Computed values

Calculations on an O atom (bonded to 1 In and 2 Ga; to 2 In and 2 Ga without the defect; 2.84 Å from the defect) at interstitial H (charge -1; as a hydroxyl; nearest metals Ga at 2.4 Å, In at 2.6 Å, Ga at 2.8 Å, In at 3.0 Å and In at 3.1 Å) in a-In-Ga-O (cation ratio In:Ga = 2:1) with r²SCAN (remark: not checked against measurements; a learned potential made the glass; metals trap two of the electrons, and in HSE06 such forms are almost never as stable as charge +1; without the cell's charged background, about 0.2 eV higher per unit of positive charge; with the core hole its sign may differ) yield an O 1s XPS binding energy shift (initial-state approximation) referenced to the mean of all O sites in the defect-free film of -0.28 eV and an initial-state chemical shift of the O 1s XPS binding energy from the same atom's defect-free value of -0.55 eV.
With PW6B95-D3(BJ)//ωB97X-D3(BJ), we obtain for the gas-phase reaction MoH2Cp2 + Si(NH2)(OSiH3)3 → MoH(NHSi(OSiH3)3)Cp2 + H2 (second reactant: a molecular model of an amino group on oxide; surface modeled: silicon oxynitride) (remark: not checked against measurements) an activation enthalpy ΔH‡ at 298 K for the singlet pathway from isolated reactants of 222.7 kJ/mol.
Calculations on the gas-phase reaction CpIn + HCl → InCl + C5H6 with ωB97M-V//ωB97X-D3(BJ) yield a ΔH_r(T = 298 K) of -29.0 kJ/mol, a ΔG_r at 1 bar and 100 °C of -37.7 kJ/mol, a ΔG_r at 1 bar and 200 °C of -39.7 kJ/mol, a ΔG_r at 1 bar and 300 °C of -41.6 kJ/mol and a ΔG_r at 1 bar and 400 °C of -43.4 kJ/mol.
Calculations on gaseous GaH3(thf) (name: trihydrido(tetrahydrofuran)gallium) with G0W0@ωB97X-D3(BJ)//ωB97X-D3(BJ) (remark: not checked against measurements) yield an ionisation energy of occupied level 14, counted from the highest, degenerate levels grouped of 24.7 eV, an ionisation energy of occupied level 15, counted from the highest, degenerate levels grouped of 24.9 eV, an ionisation energy of occupied level 16, counted from the highest, degenerate levels grouped of 25.7 eV and an ionisation energy of occupied level 17, counted from the highest, degenerate levels grouped of 33.1 eV.
With r2SCAN on r2SCAN+rVV10 geometries, we obtain for an O atom (bonded to H and O; accepting an H bond from O, donating an H bond to O) of intact adsorbed H2O2 on OH-terminated m-HfO₂(001) (7.6 bridging OH nm⁻²) (coverage 0.95 per nm²) a Q_Bader of O (ground state) of -0.62 e.
Calculations on interstitial H in amorphous In-Sn-Zn oxide (In:Sn:Zn = 1:1:1) (charge -1, with H bonded to Zn at 1.63 Å, Zn at 1.64 Å, and 2.60 Å from the nearest O) with r²SCAN (remark: a learned potential made the glass; this method's wavenumbers just missed their lab check) yield a largest harmonic wavenumber of the hydrogen vibrations of 1811 1/cm and a Bader charge of H of -0.43 e.
With r²SCAN, we obtain for an In atom (bonded to 5 O and 1 H; to 5 O without the defect; 2.18 Å from the defect) at interstitial H (charge -1; as H on metal; nearest metals Ga at 1.7 Å, Zn at 2.2 Å, In at 2.2 Å, Zn at 2.8 Å and In at 3.1 Å) in amorphous In-Ga-Zn oxide (In:Ga:Zn = 1:1:2) (remark: such values missed their lab check, which had only other elements; a learned potential made the glass; usually not the lowest form at this charge) a nuclear quadrupole interaction constant C_Q(¹¹⁵In) of -177 MHz and an EFG asymmetry parameter η of 0.57.
With HSE06, we obtain for an O vacancy near the interface of SiO2 on 4H-SiC(1-100) (5.5 Å into the amorphous SiO2 from interface 1, at a site bonded to 2 Si) (remark: one site in one model; shallow levels aren't counted) an equilibrium charge state for E_F = E_VBM of 4H-SiC of 2 e and a stable charge state at the CBM of 4H-SiC of 0.00 e.